HSE gives the nitrogen-nitrogen pair (N_i–N_i) in 4H-CSi in #186 (4H polytype, q = +1, S = 1/2, ~C1) (remark: this charge is never the stable one) a net spin on all the C atoms of 0.41 electrons, a net spin on all the N atoms of 0.38 electrons and a net spin on all the Si atoms of 0.21 electrons.